At the DFT (LDA) level, selenium substituting for silicon in thortveitite-type Lu2Si2O7 (1 in 6) (remark: doubtful: it includes the strain energy of another functional's geometry) shows a ΔE_sub of 7.60 eV.